## FeCuSe₂ in I4̄2d, tetragonal
r²SCAN results
density-of-states mass of the electrons: 2.14 mₑ
electron mass in the lightest direction: 1.72 mₑ
electron mass in the heaviest direction: 1.97 mₑ
electrons' distance to the next band at their edge: 0.17 eV
density-of-states mass of the holes: 1.37 mₑ
hole mass in the lightest direction: 0.67 mₑ

## AlAsSe₃ in Cmc2₁, orthorhombic
r²SCAN+rVV10 results
density-of-states mass of the electrons: 0.74 mₑ
electron mass in the lightest direction: 0.19 mₑ
electron mass in the heaviest direction: 1.01 mₑ
electrons' distance to the next band at their edge: 0.60 eV
density-of-states mass of the holes: 1.33 mₑ
hole mass in the lightest direction: 0.34 mₑ

## BaGaSbO in Cmcm
r²SCAN results
density-of-states mass of the electrons: 0.21 mₑ
electron mass in the lightest direction: 0.07 mₑ
electron mass in the heaviest direction: 0.46 mₑ
electrons' distance to the next band at their edge: 1.25 eV
density-of-states mass of the holes: 1.01 mₑ
hole mass in the lightest direction: 0.24 mₑ

## In₂IBr in Pmmn, orthorhombic
r²SCAN+rVV10 results
density-of-states mass of the electrons: 0.40 mₑ
electron mass in the lightest direction: 0.16 mₑ
electron mass in the heaviest direction: 0.43 mₑ
electrons' distance to the next band at their edge: 0.78 eV
density-of-states mass of the holes: 0.57 mₑ
hole mass in the lightest direction: 0.13 mₑ

## Mn₃GeS₄ in I4/mmm, tetragonal
r²SCAN+rVV10 results
density-of-states mass of the electrons: 0.54 mₑ
electron mass in the lightest direction: 0.29 mₑ
electron mass in the heaviest direction: 1.40 mₑ
electrons' distance to the next band at their edge: 0.10 eV
density-of-states mass of the holes: 0.41 mₑ
hole mass in the lightest direction: 0.11 mₑ

## Li6Ca2CdO6 in R-3
r²SCAN results
density-of-states mass of the electrons: 0.58 mₑ
electron mass in the lightest direction: 0.57 mₑ
electron mass in the heaviest direction: 0.65 mₑ
electrons' distance to the next band at their edge: 2.78 eV
density-of-states mass of the holes: 15.10 mₑ
hole mass in the lightest direction: 3.76 mₑ

## LiSrGaN2 in P2/m
r²SCAN+rVV10 results
density-of-states mass of the electrons: 0.25 mₑ
electron mass in the lightest direction: 0.17 mₑ
electron mass in the heaviest direction: 0.38 mₑ
electrons' distance to the next band at their edge: 1.36 eV
density-of-states mass of the holes: 2.94 mₑ
hole mass in the lightest direction: 0.44 mₑ

## PbSr₃Se₄ in I4/mmm, tetragonal
r²SCAN+rVV10 results
density-of-states mass of the electrons: 0.56 mₑ
electron mass in the lightest direction: 0.17 mₑ
electron mass in the heaviest direction: 1.95 mₑ
electrons' distance to the next band at their edge: 0.26 eV
density-of-states mass of the holes: 1.03 mₑ
hole mass in the lightest direction: 0.19 mₑ

## Cs2BiInBr6 in R-3
r²SCAN+rVV10 results
density-of-states mass of the electrons: 0.74 mₑ
electron mass in the lightest direction: 0.39 mₑ
electron mass in the heaviest direction: 0.43 mₑ
electrons' distance to the next band at their edge: 0.03 eV
density-of-states mass of the holes: 0.12 mₑ
hole mass in the lightest direction: 0.12 mₑ

## CrCsI₃ in C2/c, monoclinic
r²SCAN+rVV10 results
density-of-states mass of the electrons: 6.68 mₑ
electron mass in the lightest direction: 1.48 mₑ
electrons' distance to the next band at their edge: 2.10 eV
density-of-states mass of the holes: 4.23 mₑ
hole mass in the lightest direction: 2.39 mₑ
hole mass in the heaviest direction: 10.76 mₑ

## Li3BN2 in P42/mnm
r²SCAN results
density-of-states mass of the electrons: 1.74 mₑ
electron mass in the lightest direction: 0.59 mₑ
electron mass in the heaviest direction: 0.86 mₑ
electrons' distance to the next band at their edge: 0.34 eV
density-of-states mass of the holes: 5.35 mₑ
hole mass in the lightest direction: 0.99 mₑ

## In₂Sr₃P₄ in Pnnm, orthorhombic
r²SCAN+rVV10 results
density-of-states mass of the electrons: 0.20 mₑ
electron mass in the lightest direction: 0.15 mₑ
electron mass in the heaviest direction: 0.36 mₑ
electrons' distance to the next band at their edge: 0.15 eV
density-of-states mass of the holes: 0.71 mₑ
hole mass in the lightest direction: 0.25 mₑ